Computed values

[OFR2] ScTaRuIr (space group F-43m), neutral Ta vacancy, 32-atom cell: N(E) within ~0.4 eV of EF = 0.657 states/eV per atom
[PBEsol] Ru4TaTi3 (space group P4/mmm), neutral Ta-on-Ru antisite defect (TaRu) (8-fold site), 32-atom cell: N(E) within ~0.4 eV of EF = 0.471 states/eV per atom
[vdW-DF3-opt1] In9Mg2Sr (space group P4/mmm), neutral Mg-on-In antisite defect (MgIn) (site 4 of 4), 24-atom cell: N(E) within ~0.4 eV of EF = 0.448 states/eV per atom
[HSEsol] C3Hf2V (space group P-3m1), B on the C site (B_C) (next to 3 Hf and 3 V), 1 in 12: N(E) within ~0.4 eV of EF = 0.241 states/eV per atom
[r²SCAN] La2Ni2GeSi (space group P4mm), As substituting for Si, 1 in 4: N(E) within ~0.4 eV of EF = 0.714 states/eV per atom
[HSE06] AlCa2Ga (space group Cmcm), neutral Ga-on-Al antisite defect (GaAl), 32-atom cell: N(E) within ~0.4 eV of EF = 0.459 states/eV per atom
[r²SCAN] Ba2Pd4Sb3Sc (space group P-4m2), neutral missing Pd atom (VPd) (site 2 of 3), 30-atom cell: N(E) within ~0.4 eV of EF = 0.537 states/eV per atom
[PBEsol] AlC2Nb4P (space group P-6m2), Ge on the Al site (GeAl), 1 in 4: N(E) within ~0.4 eV of EF = 0.382 states/eV per atom
[SCAN+rVV10] CuInSc (space group P63/mmc): N(E) within ~0.4 eV of EF = 0.637 states/eV per atom
[r²SCAN-L] Ti4GaC2 (space group Cmcm): N(E) within ~0.4 eV of EF = 0.521 states/eV per atom
[PBEsol] CsPd2F5 (space group C2/c): N(E) within ~0.4 eV of EF = 0.523 states/eV per atom
[r²SCAN] NiPd6Ti (space group P4/mmm), neutral missing Pd atom (VPd) (site 2 of 2), 32-atom cell: N(E) within ~0.4 eV of EF = 0.761 states/eV per atom, DOS spin polarization near EF = -21.10 %, maximum site-projected spin moment = 1.238 μ_B
[r²SCAN] D022 Al3V (space group I4/mmm), Au on the vanadium site (Au_V), 20% Au: N(E) within ~0.4 eV of EF = 0.349 states/eV per atom
[r²SCAN] TaIrRh (space group P63/mmc), neutral Ir vacancy, 36-atom cell: N(E) within ~0.4 eV of EF = 0.544 states/eV per atom
[PBEsol] ScTi2InC (space group P2/m), Ta substituting for Sc, 1 in 6: N(E) within ~0.4 eV of EF = 0.677 states/eV per atom
[optB86b-vdW] Al3CuGe2Mg3 (space group P31m): N(E) within ~0.4 eV of EF = 0.271 states/eV per atom
[r²SCAN+D3(BJ)] HfNbTi3C5 (space group I4mm), neutral Ti vacancy (site 2 of 3), 50-atom cell: N(E) within ~0.4 eV of EF = 0.229 states/eV per atom
[PBEsol] Hf3Zr2Ti2N7 (space group C2/m), Fe substituting for Ti, 16.7% Fe: N(E) within ~0.4 eV of EF = 0.365 states/eV per atom, DOS spin polarization near EF = -7.62 %, M_tot per cell = 3.29 μ_B, maximum site-projected spin moment = 2.888 μ_B
[r²SCAN+rVV10] S8SnVW2 (space group Imm2), neutral missing S atom (Va_S) (site 4 of 4), 24-atom cell (remark: doubtful: the average over energy may be far from the value at the Fermi level itself, and can even change the other way): N(E) within ~0.4 eV of EF = 0.117 states/eV per atom, DOS spin polarization near EF = 68.72 %
[MS-PBEl] Al4MgPd3Y2 (space group P-4m2), Cu on the Pd site (CuPd) (8-fold site), 1 in 12: N(E) within ~0.4 eV of EF = 0.565 states/eV per atom
[optB88-vdW] CaPRh (space group P213), S on the P site (SP), 1 in 8: N(E) within ~0.4 eV of EF = 0.329 states/eV per atom
[HISS] IrPt7 (space group Fm-3m), neutral H interstitial, 32-atom cell: N(E) within ~0.4 eV of EF = 1.045 states/eV per atom
[PBEsol] CrCo2Ni9 (space group P4/mmm): N(E) within ~0.4 eV of EF = 1.421 states/eV per atom, DOS spin polarization near EF = -35.85 %, maximum site-projected spin moment = 1.784 μ_B
[LDA] MoN (space group P3m1), Pb substituting for Mo, 1 in 18: N(E) within ~0.4 eV of EF = 0.532 states/eV per atom
[HSE06] SrPt2Si (space group P3212): N(E) within ~0.4 eV of EF = 0.299 states/eV per atom
[HSEsol] IrGaO4 (space group I41md), neutral O interstitial, 24-atom cell (remark: doubtful: the average over energy may be far from the value at the Fermi level itself, and can even change the other way): N(E) within ~0.4 eV of EF = 0.234 states/eV per atom
[r²SCAN] BIn4Sb5 (space group Cm), neutral missing Sb atom (VSb) (next to 1 B), 30-atom cell: N(E) within ~0.4 eV of EF = 0.172 states/eV per atom
[r²SCAN] CNZr3 (space group Imm2): N(E) within ~0.4 eV of EF = 0.392 states/eV per atom, GH = 118.1 GPa, Hill-averaged Young's modulus = 289.8 GPa, mixing energy relative to Zr3N2 and Zr3C2 in the Immm structure = -24.90 meV/atom, Hill-averaged Poisson ratio = 0.227, longitudinal sound velocity vl (polycrystalline) = 7.153 km s⁻¹
[HSE06] Hf3ZrC2Sn2 (space group P3m1): N(E) within ~0.4 eV of EF = 0.308 states/eV per atom
[WC] Mg3Si2 (space group P4/mbm): N(E) within ~0.4 eV of EF = 0.286 states/eV per atom
[r²SCAN+SOC] BaPd6Ge4 (space group P-6m2), neutral Ge vacancy (9-fold site), 33-atom cell: N(E) within ~0.4 eV of EF = 0.399 states/eV per atom
[r²SCAN] GaIrSc (space group Pnma), Pb on the Ga site (PbGa), 1 in 8: N(E) within ~0.4 eV of EF = 0.490 states/eV per atom